Computed values

Formula; Symmetry; Case; Method; Remark; Result; experiment
non-crystalline AlF3; -; reaction Al(HCOO)2* + F* + HCOOH(g) → Al(HCOO)3* + HF(g) at a top Al atom (originally bonded to 5 F), cell area 1.39 nm²; HSE06-D3(BJ)//r²SCAN+rVV10; "not checked against measurements; a state may be metastable; one site of one small amorphous model"; reaction energy of the ligand's uptake -0.11 eV; -
orthorhombic Cu4 O3; Fddd; -; rev-vdW-DF2; "not checked against measurements; open d shells are described poorly without a U"; formation energy -0.58 eV per atom; -
H2S on hydroxylated hexagonal La2O3(0001) at 10.0 OH nm⁻²; -; undissociated, 0.83 molecules/nm²; ωB97M-V//r²SCAN+rVV10; "not checked against measurements; one of several forms of this termination; the surface is metastable, as it has a lower form; at best metastable, as a reacted form is lower in r2SCAN+rVV10"; adsorption energy (negative if bound) -0.43 eV; -
α-cristobalite SiO2(101) featuring 4.9 non-geminal silanols per nm², after Cl-for-OH exchange of 2.5 per nm²; -; cell area 1.63 nm²; RPBE//r²SCAN+rVV10; -; shift of the vacuum level from the unmodified surface (against the potential deep in the slab) 0.39 eV; -
Si2N2O; Cmc21; vacancy of N, net spin 0 μB at charge +1 and 1 μB at charge 0; HISS; "the same atoms are lower as another defect; such barriers missed their lab check, and real ones can be far lower"; "Marcus capture barrier (electron capture at charge +1) 1.01 eV; classical capture barrier from the configuration-coordinate curves (hole capture at charge 0) 1.18 eV; Marcus capture barrier (hole capture at charge 0) 0.70 eV"; -
gaseous W(CO)2⁺; -; quartet, cation of: dicarbonyltungsten; ωB97X-D3(BJ); a ground state's spin is unsure; "Hirshfeld charge on the W atom 0.76 e; Hirshfeld charge on each carbonyl ligand 0.12 e; Hirshfeld spin population on the W atom 2.64; Hirshfeld spin population on each carbonyl ligand 0.18"; -
orthorhombic Si2 Ti1; Fddd; (011) facet, outer planes as cut: Si2/Si2/Ti2/Si2 at depths of 0.0/1.0/2.0/3.0 Å, axes: 4.8 × 8.3 × 8.5 Å; rev-vdW-DF2; not checked against measurements; work function 4.98 eV; Si2 Ti1 (Fddd): work function = 4 eV (approximate mid-value of reported values)
perovskite polymorph of CaZrO3; -; monodomain P21/m phase under +2% (001) epitaxial strain, pseudocubic axes chosen so that a ≤ b, 0 K, lattice vectors fixed; r²SCAN+rVV10 with PBEsol's Born charges and ε∞; not checked against measurements; "permittivity between fields of ±1 MV/cm (normal to the film) 26.6; polarization induced by 1 MV/cm (normal to the film) 2.26 μC/cm²; energy density stored at 1 MV/cm (normal to the film) 1.13 J/cm³"; -
wurtzite GaN; -; interstitial manganese diffusion, path: the lowest for long-range travel within one plane, charge +2; GGA-PBEsol; "a rival form or path lies close; not checked against measurements"; migration volume (positive if pressure raises the barrier) 4.2 Å³; -
pristine Ru(0001); -; "reaction Hf(NMe2)4 → C8H23HfN4* + H* (by C-H scission; Hf(NMe2)4 = tetrakis(dimethylamido)hafnium) at a full inhibitor layer of HCOOH (bound by HCOOH → CHO2* + ½ H2; 7.6 per nm²), less one molecule per cell,, supercell area of 1.57 nm²"; optB88-vdW//r²SCAN+rVV10; "not checked against measurements; the inhibitors move aside, over an unknown barrier"; "transition-state energy (relative to the separated reactants) -0.52 eV; activation barrier (from the adsorbed state) 0.57 eV; shift of the transition-state energy by the inhibitor (inhibited less uninhibited surface, each at its best site) 2.21 eV; reaction energy (from the separated reactants to the adsorbed products) -1.13 eV"; -
gaseous WOBr2; -; name: dibromooxotungsten; ωB97M-V//ωB97X-D3(BJ); not checked against measurements; anion vertical detachment energy 2.14 eV; -
Al3Ni; Pnma; -; LAK; not checked against measurements; "Fermi surface area summed over both spins 19.8 Å⁻²; mean Fermi velocity 7.55 ×10⁵ m/s; density of states at the Fermi level 0.269 states/(eV atom)"; -
V_Si near SiO2/4H-SiC on the polar (0001) and (000-1) faces; -; 4H-SiC(0001) Si face against SiO2, interface 1, 3.2 Å into the 4H-SiC, 4 C nearest neighbours; HSE06 hybrid DFT; "one site in one model; the defect moves or rebonds away from this site; this method missed its lab check"; isotropic C-13 hyperfine coupling of the atom with the most spin (charge state 0) 72.9 MHz; -
monoclinic P21/c Hf0.5Zr0.5O2 with 6.25% cation-site Ga doping and 1.56% of O sites vacant for charge compensation; -; lattice-matched to the polar phase's (001) plane under -3% biaxial strain, own minimum-energy orientation, cation disorder from a single Hf15Zr15Ga2O63 SQS; r²SCAN+rVV10; not checked against measurements; energy relative to the polar Pca21 film -31.1 meV per formula unit; -
polar Pca2₁ HfO2 containing Be on 9.38% of cation sites together with compensating O-site vacancies on 4.69% of O sites; -; fully relaxed Hf29Be3O61 supercell, one special quasi-random structure; r²SCAN+rVV10; "the polar phase is strongly distorted; a more distorted form of the stress-free polar phase is lower"; "effective coordination number of Be 3.6; mean bond length of Be 1.644 Å; effective coordination number of Hf 6.4; mean bond length of Hf 2.116 Å; effective coordination number of O 3.0; mean bond length of O 2.050 Å"; -
hexagonal Au1 Sn1 Y1; P63mc; r2SCAN-relaxed structure; r²SCAN+SOC; -; "product ρλ of resistivity and mean free path (constant mean free path, along a) 104 ×10⁻¹⁶ Ω m²; product ρλ of resistivity and mean free path (constant mean free path, along c) 197 ×10⁻¹⁶ Ω m²; product ρλ of resistivity and mean free path (constant mean free path, from the conductivity's mean over directions) 123 ×10⁻¹⁶ Ω m²"; -